Computed values

formula, space group, system, functional, remark, "transition level above the bulk valence band (+1/0, in the bulk) [eV]", "transition level above the bulk valence band (0/-1, in the bulk) [eV]"
Si, Fd-3m, "interstitial Zr at the 90° Shockley partial, Burgers vector 1/6⟨112⟩, line along ⟨110⟩, glide plane (111), core structure: glide set, with the single-period reconstruction, one defect per 15.4 Å of line", HSE06 on r²SCAN geometries, not checked against measurements, 0.95, 1.07